First-principles data

According to r2SCAN+U, Cu3LaLi2O12Ru2 in Pn-3 has a shear modulus of 76 GPa and a Young's modulus of 191 GPa. According to r2SCAN+U, Fe6Ni3O15Te in R32 has a shear modulus of 85 GPa and a Young's modulus of 223 GPa. At the r2SCAN+rVV10 level, Bi11Fe12K4NaO38 in I-4m2 shows a shear modulus of 19 GPa and a Young's modulus of 55 GPa. At the DFT (r2SCAN) level, AlFeMn2 in Imm2 shows a shear modulus of 77 GPa and a Young's modulus of 186 GPa. According to DFT (r2SCAN), CrSi3Ta4 in I4/mcm has a shear modulus of 139 GPa and a Young's modulus of 344 GPa. At the r2SCAN+U level, B2CaCu2O6 in I-42m shows a shear modulus of 33.2 GPa and a Young's modulus of 88.9 GPa. According to DFT (r2SCAN), GeV7W2 in Cmmm has a shear modulus of 60.8 GPa and a Young's modulus of 167 GPa. At the DFT (r2SCAN) level, CoFe3O6 in R3 shows a shear modulus of 93 GPa and a Young's modulus of 244 GPa. According to DFT (r2SCAN), CMn2N in P-6m2 has a shear modulus of 160 GPa and a Young's modulus of 372 GPa. At the r2SCAN+rVV10 level, OSeZr in R-3m shows a shear modulus of 32 GPa and a Young's modulus of 80 GPa. According to DFT (r2SCAN), Mn2Ru3Zr in P-3m1 has a shear modulus of 53 GPa and a Young's modulus of 144 GPa. According to r2SCAN+U, Mn5O8Zn3 in I-43m has a shear modulus of 31 GPa and a Young's modulus of 85 GPa. At the DFT (r2SCAN) level, chalcopyrite BeSiAs2 in I-42d shows a shear modulus of 64 GPa and a Young's modulus of 153 GPa. According to DFT (r2SCAN), BeMg2N6Si3 in Cc has a shear modulus of 132 GPa and a Young's modulus of 327 GPa. According to r2SCAN+U, Ga2Mo4O9 in P-3c1 has a shear modulus of 71 GPa and a Young's modulus of 190 GPa. As measured, SrCO3 (strontianite (aragonite type), Pnma) has a shear modulus of 32 GPa (single crystal, 298 K, from single-crystal stiffnesses, Brillouin spectroscopy). At the DFT (r2SCAN) level, strontium carbonate in P63/m shows a shear modulus of 21 GPa and a Young's modulus of 55 GPa.